Compound; System; Functional; Magnetic moment [μB per atom]
Cs2KCuF6 double perovskite; biaxial ε_∥ = -2.4%, (111) plane; r²SCAN+rVV10; 0.2